When an isolated slab with 6 metal-atom layers built from bulk ferroelectric Pca21 Hf₀.₅Zr₀.₅O₂ in the (010) orientation (polar axis c, Hf and Zr in alternate planes, with 4 H2O taken up on each face per 27 Å² cell) is calculated with r2SCAN+rVV10 (remark: not checked against measurements), the mean metal–ligand bond distance ⟨d⟩ in metal layer 1 numbered from the surface and averaged over the two faces is 2.132 Å, the mean metal–ligand bond distance ⟨d⟩ in metal layer 2 numbered from the surface and averaged over the two faces is 2.141 Å and the mean metal–ligand bond distance ⟨d⟩ in metal layer 3 numbered from the surface and averaged over the two faces is 2.140 Å.
We ran r2SCAN+rVV10 on a free-standing (111) film of 5 cation layers cut from non-polar orthorhombic (Pbcn) HfO2 (indexed on a 4.9 × 5.7 × 5.2 Å cell, with 2 H2O taken up on each face per 48 Å² cell) (remark: not checked against measurements) and found that its mean metal–ligand bond distance ⟨d⟩ in metal layer 1 numbered from the surface and averaged over the two faces is 2.074 Å, its mean metal–ligand bond distance ⟨d⟩ in metal layer 2 numbered from the surface and averaged over the two faces is 2.081 Å and its mean metal–ligand bond distance ⟨d⟩ in metal layer 3 numbered from the surface and averaged over the two faces is 2.080 Å.
We ran r2SCAN+rVV10 on an isolated slab with 8 metal-atom layers built from bulk ferroelectric Pca21 ZrO₂ in the (101) orientation (polar axis c, 1×2 cell, with 1 × (O²⁻ added on the positive face and O²⁻ taken off on the negative face) per 74 Å² cell) (remark: not checked against measurements) and found that its average bond length in cation layer 1 from the positive polar surface is 2.050 Å, its average bond length in cation layer 2 from the positive polar surface is 2.145 Å, its average bond length in cation layer 3 from the positive polar surface is 2.150 Å, its average bond length in cation layer 4 from the positive polar surface is 2.148 Å, its average bond length in cation layer 5 from the positive polar surface is 2.150 Å and its average bond length in cation layer 6 from the positive polar surface is 2.148 Å.
We ran r2SCAN+rVV10 on a free-standing (100) film of 8 cation layers cut from α-PbO2-type (Pbcn) TiO2 (indexed on a 4.5 × 5.5 × 4.9 Å cell, bare) (remark: not checked against measurements) and found that its mean metal–ligand bond distance ⟨d⟩ in metal layer 1 numbered from the surface and averaged over the two faces is 1.864 Å, its mean metal–ligand bond distance ⟨d⟩ in metal layer 2 numbered from the surface and averaged over the two faces is 1.943 Å, its mean metal–ligand bond distance ⟨d⟩ in metal layer 3 numbered from the surface and averaged over the two faces is 1.943 Å and its mean metal–ligand bond distance ⟨d⟩ in metal layer 4 numbered from the surface and averaged over the two faces is 1.942 Å.
We ran r2SCAN+rVV10 on a free-standing (0001) film of 2 cation layers cut from wurtzite (P63mc) GaN (2×2 cell, with 3 × (F⁻ added on the positive face and H⁺ added on the negative face) per 35 Å² cell) (remark: not checked against measurements) and found that its average bond length in cation layer 1 from the positive polar surface is 1.984 Å and its average bond length in cation layer 2 from the positive polar surface is 1.938 Å.
We ran r2SCAN+rVV10 on an isolated slab of 6 cation layers cut parallel to the (001) plane of β-Ga₂O₃ (space group C2/m) (indexed on a 12.2 × 3.0 × 5.8 Å cell, 2×1 cell, with 1 × (O replaced by 2 F) on each face per 37 Å² cell) (remark: not checked against measurements) and found that its mean metal–ligand bond distance ⟨d⟩ in metal layer 1 numbered from the surface and averaged over the two faces is 1.936 Å, its mean metal–ligand bond distance ⟨d⟩ in metal layer 2 numbered from the surface and averaged over the two faces is 1.930 Å and its mean metal–ligand bond distance ⟨d⟩ in metal layer 3 numbered from the surface and averaged over the two faces is 1.931 Å.
We ran r2SCAN+rVV10 on a free-standing (110) film of 12 cation layers cut from zinc blende (F-43m) AlN (indexed on a 4.4 × 4.4 × 4.4 Å cell, bare) (remark: not checked against measurements) and found that its mean metal–ligand bond distance ⟨d⟩ in metal layer 1 numbered from the surface and averaged over the two faces is 1.801 Å, its mean metal–ligand bond distance ⟨d⟩ in metal layer 2 numbered from the surface and averaged over the two faces is 1.885 Å, its mean metal–ligand bond distance ⟨d⟩ in metal layer 3 numbered from the surface and averaged over the two faces is 1.894 Å, its mean metal–ligand bond distance ⟨d⟩ in metal layer 4 numbered from the surface and averaged over the two faces is 1.889 Å, its mean metal–ligand bond distance ⟨d⟩ in metal layer 5 numbered from the surface and averaged over the two faces is 1.889 Å and its mean metal–ligand bond distance ⟨d⟩ in metal layer 6 numbered from the surface and averaged over the two faces is 1.889 Å.
When a freestanding (001)-oriented rutile SnO₂ (P42/mnm) film 8 cation layers thick (bare) is calculated with r2SCAN+rVV10 (remark: not checked against measurements), the mean metal–ligand bond distance ⟨d⟩ in metal layer 1 numbered from the surface and averaged over the two faces is 1.975 Å, the mean metal–ligand bond distance ⟨d⟩ in metal layer 2 numbered from the surface and averaged over the two faces is 2.087 Å, the mean metal–ligand bond distance ⟨d⟩ in metal layer 3 numbered from the surface and averaged over the two faces is 2.060 Å and the mean metal–ligand bond distance ⟨d⟩ in metal layer 4 numbered from the surface and averaged over the two faces is 2.064 Å.